First-principles data

Ga4Si2As2TeSe3 in P3m1, carriers: holes / full matrix elements in PBEsol, on HSE06's bands / hole mobility calculated with full matrix elements: 190 cm2/V·s
Cs₂NaPt₃RhTe₆ in #166, carriers: holes / full matrix elements in PBEsol, on HSE06's bands (remark: not converged) / hole mobility calculated with full matrix elements: 86 cm2/V·s
Th₃P₄ (thorium(IV) phosphide) in #220, carriers: holes / full matrix elements in PBEsol, on HSE06's bands / hole mobility calculated with full matrix elements: 120 cm2/V·s
w-boron arsenide, carriers: holes / full matrix elements in PBEsol, on HSE06's bands / hole mobility calculated with full matrix elements: 5600 cm2/V·s
AlVO4 in Imma, carriers: holes / full matrix elements in PBEsol, on HSE06's bands / hole mobility calculated with full matrix elements: 21 cm2/V·s
InGa2Al2Sb5 in C2, carriers: holes / full matrix elements in PBEsol, on HSE06's bands / hole mobility calculated with full matrix elements: 700 cm2/V·s
PtSiS in #198, carriers: both / full matrix elements in PBEsol, on HSE06's bands / hole mobility calculated with full matrix elements: 510 cm2/V·s
Rb₂Sn₂O₃ in #59 / full matrix elements in PBEsol, on HSE06's bands / hole mobility calculated with full matrix elements: 110 cm2/V·s